Simulation summary

Crystal; Case; Method; Result
otherwise bare Ge(001)-(2×1); reaction CH3* + H* → CH4(g) (recombinative desorption) at neighbouring atoms of two dimers in one row (Ge-CH3 and Sn-H), 2.56 nm² cell; r2SCAN+rVV10; "TS distance between the C and H atoms that become bonded 1.44 Å; TS bond length of the Ge–C bond that is cleaved 2.25 Å; TS bond length of the Sn–H bond that is cleaved 2.09 Å; lower bound on the imaginary mode frequency at the first-order saddle point 1281 cm⁻¹"
adsorbate-free Ta(110); "reaction Et* → CH2=CH2* + H* (ligand's decomposition on a metal; following C2H6 → Et* + H), 1.23 nm² cell"; r2SCAN+rVV10; "TS bond length of the C–H bond that is cleaved 1.54 Å; lower bound on the imaginary mode frequency at the first-order saddle point 1078 cm⁻¹"